* MnFePd6 (space group P4/mmm): GGA-PBEsol density of states within about 0.2 eV of the Fermi level 0.724 states/eV per atom, spin polarisation near the Fermi level -10.72 %, largest spin moment on one atom 3.717 μB
* Ga4TeSeS2 (space group P3m1): PBE+D3 energy of formation -0.6 eV per atom